Calculated properties

Calculations on KBe2F5 (C2) (+0.5% uniaxial strain along [001]) with PBEsol yield a calculated min. direct gap of 7.310 eV. Calculations on C12H18Cd2Cl4N6Se2 (P-1) with MS2 yield a calculated min. direct gap of 3.055 eV.